DFT results

When the Pd monomer on monolayer MoSe₂ is calculated with r²SCAN+rVV10, the adatom–Se bond length (shortest) at the most stable site is 2.42 angstrom, the adsorption height at the most stable site, measured from the clean surface's topmost atom is 1.34 angstrom, the Bader charge at the most stable site is 0.07 e and the adatom spin moment magnitude (Hirshfeld) at the preferred adsorption site is 0.00 Bohr magnetons.